DFT results

We ran vdW-DF2 on the (010) surface of CaAgGe2 in P21/m (8.5 Å film) and found that its electronic density of states near the Fermi level (within about 0.2 eV) is 0.452 states/eV per atom.
We ran DFT-PBEsol on the (100) Pd2CaSiP surface in I4mm, #107 (4.1 Å slab) and found that its electronic density of states near the Fermi level (within about 0.2 eV) is 0.461 states/eV per atom.
We ran DFT (r2SCAN) on the (100) intermetallic MoPd7 surface in I4/mmm, #139 (5.8 Å slab) and found that its electronic density of states near the Fermi level (within about 0.2 eV) is 1.123 states/eV per atom.
We ran MS-B86bl on InAu2Sb (indium gold antimonide) in P-6m2, #187 and found that its electronic density of states near the Fermi level (within about 0.2 eV) is 0.332 states/eV per atom and its average Fermi velocity is 9.721 10⁵ m/s.
When the (0001) surface of eta-TiNi3 in P63/mmc (10.3 Å film) is calculated with DFT-PBEsol, the electronic density of states near the Fermi level (within about 0.2 eV) is 0.930 states/eV per atom.
We ran DFT-PBEsol on the (110) intermetallic TaNbCo surface in Fmmm, #69 (4.3 Å slab) and found that its electronic density of states near the Fermi level (within about 0.2 eV) is 1.255 states/eV per atom.
We ran hybrid DFT (HSE06) on the (110) surface of NiAl4 in I4/mmm (3.9 Å film) and found that its electronic density of states near the Fermi level (within about 0.2 eV) is 0.460 states/eV per atom.
When a (001) film of NbGe (niobium germanide) (roughly 10 Å in thickness, outermost Nb sites occupied by Mn) is calculated with MS-PBEl, the electronic density of states near the Fermi level (within about 0.2 eV) is 0.600 states/eV per atom, the spin polarization P close to the Fermi level is -1.82 % and the highest spin magnetic moment among all atomic sites is 3.650 Bohr magnetons.
We ran HISS on the (11-20) intermetallic Ag5Al3 surface in R3m, #160 (7.3 Å slab) and found that its electronic density of states near the Fermi level (within about 0.2 eV) is 0.264 states/eV per atom.
When the (100) surface of Pd5Zn2Si in Pbam (10.7 Å film) is calculated with DFT-PBEsol, the electronic density of states near the Fermi level (within about 0.2 eV) is 0.304 states/eV per atom.
We ran r²SCAN+rVV10 on the (010) intermetallic CrRh2 surface in Cmcm, #63 (13.7 Å slab) and found that its electronic density of states near the Fermi level (within about 0.2 eV) is 1.243 states/eV per atom.
We ran optB86b-vdW on the (110) intermetallic YPdNiIn surface in F-43m, #216 (9.3 Å slab) and found that its electronic density of states near the Fermi level (within about 0.2 eV) is 0.632 states/eV per atom.
We ran DFT-PBEsol on a (100)-oriented surface of RhCuSe4 (rhodium copper selenide) in P2/m, #10 (19.2 Å slab) and found that its electronic density of states near the Fermi level (within about 0.2 eV) is 0.348 states/eV per atom.
When a (100) film of SnTe5 (tin telluride) (roughly 11 Å in thickness, outermost Te sites occupied by Se) is calculated with SOGGA, the electronic density of states near the Fermi level (within about 0.2 eV) is 0.525 states/eV per atom.
We ran r²SCAN+SOC on SnSb3 (tin antimonide) in R-3m, #166 and found that its electronic density of states near the Fermi level (within about 0.2 eV) is 0.287 states/eV per atom.
When the (001) intermetallic Ti5VGa6 surface in Immm, #71 (5.8 Å slab) is calculated with DFT (r2SCAN), the electronic density of states near the Fermi level (within about 0.2 eV) is 0.995 states/eV per atom.
We ran DFT (r2SCAN) on the (100) intermetallic Nb3V5 surface in Cmmm, #65 (7.8 Å slab) and found that its electronic density of states near the Fermi level (within about 0.2 eV) is 1.034 states/eV per atom.
When a (001)-oriented surface of Pt6Cu5Sb (platinum copper antimonide) in Immm, #71 (11.9 Å slab) is calculated with r²SCAN+SOC, the electronic density of states near the Fermi level (within about 0.2 eV) is 0.451 states/eV per atom.
When the (101) Ta4GeSi surface in P4/mcc, #124 (5.9 Å slab) is calculated with rev-vdW-DF2, the electronic density of states near the Fermi level (within about 0.2 eV) is 0.930 states/eV per atom.
When the (110) intermetallic Ti4IrCu surface in P4/mmm, #123 (6.4 Å slab) is calculated with HSE03, the electronic density of states near the Fermi level (within about 0.2 eV) is 0.790 states/eV per atom.
We ran optB86b-vdW on the (110) intermetallic La4AgIn surface in P4/mmm, #123 (11.1 Å slab) and found that its electronic density of states near the Fermi level (within about 0.2 eV) is 1.352 states/eV per atom.
When HfVGe in P4/nmm is calculated with vdW-DF3-opt1, the electronic density of states near the Fermi level (within about 0.2 eV) is 0.421 states/eV per atom.
When HfTi2Te6 in P-31m is calculated with HISS, the electronic density of states near the Fermi level (within about 0.2 eV) is 0.177 states/eV per atom.
We ran hybrid DFT (HSE06) on intermetallic TiRh in Cmcm, #63 and found that its electronic density of states near the Fermi level (within about 0.2 eV) is 0.331 states/eV per atom.